Computed values

We ran rev-vdW-DF2 on r²SCAN+rVV10 geometries on the reaction Si-O + HF → Si-F + H-O of one molecule with one Si-O bond in Si28B6P4O75 model of BPSG with three B and two P for every 14 Si (for one representative 1.61 Å Si–O bond, attacked Si coordinated by 4 O, leaving O by 2 Si, Si–O–Si angle 137°) (remark: the same calculation in r2SCAN+rVV10 missed its lab check on reaction energies; the glass is a bond-switching model) and found that its energy of the product minus that of the free molecule plus the empty glass is -0.06 eV.

We ran rev-vdW-DF2 on *Si3H8 → *SiH3SiH2 + *SiH3 on NiSi(111) (Ni/Si-terminated, Si precoverage 2.6 nm⁻²) (1.16 nm² of surface per periodic cell) (remark: not checked against measurements) and found that its ΔE_rxn (species adsorbed separately) is -0.99 eV.

When the reaction Al(CH3)Cl* → AlCl* + CH3* on Mo(111) is calculated with harmonic transition-state theory on RPBE//rev-vdW-DF2, the base-10 logarithm of the forward reaction rate constant in s⁻¹ at 200 °C is 9.9, the base-10 logarithm of the forward reaction rate constant in s⁻¹ at 300 °C is 10.5, the base-10 logarithm of the forward reaction rate constant in s⁻¹ at 400 °C is 11.0 and the log10(k_rev/s⁻¹) at 300 °C, per site at unit coverages is 10.5.

When the reaction AlH(acac)* → AlH* + acac* on Al-terminated θ-CuAl2(001) (acac: acetylacetonate) is calculated with rev-vdW-DF2 (remark: this method missed its lab check; the surface itself rearranges), the intrinsic activation energy of the surface step, from the adsorbed reactant is 0.82 eV.